PET-OMat-S (machine-learned potential) run on PtNi₃Si₄ [Pm] finished: volume = 13.0 Å³ per atom
PBEsol run on Pb₂TiReO₆ [Fm-3m], using the Ca₂TiReO₆ cell parameters (remark: doubtful) finished: density of states within about 0.2 eV of the Fermi level = 0.402 states/eV per atom